Computed values

IrSF (P3m1, #156) by r²SCAN+rVV10 -> bulk elastic modulus 64 GPa